Simulation summary

## Cu2CdSiO4 in C2/m, No. 12, same cell size and shape as Cu2ZnSiO4
vdW-DF results
calculated bandgap: 1.05 eV

## Mg3HgTe4 in P-43m, No. 215, pressure: 2 GPa
r²SCAN results
lowest optical phonon frequency at Γ (imaginary shown as negative): 26.96 cm⁻¹
orientation-averaged phonon thermal conductivity at 300 K: 1.988 W/(m K)
lattice thermal conductivity (κ_xx + κ_yy + κ_zz)/3 at 300 K with one isotope per element: 2.020 W/(m K)